First-principles data

1. AlGeTe (space group R-3m), (0001) surface: DFT-r2SCAN γ$_{surf}$ 0.03 J/m2